Calculated properties

formula & symmetry & case & method & a [Å] & mean dopant-site bond length (CN = 8) [Å] & relative change in volume per atom [%] \\
\hline
FeSi & Pm-3m & Ag substituting for Fe, 12.5% Ag & DFT-r2SCAN & 2.793 & 2.530 & 7.429 \\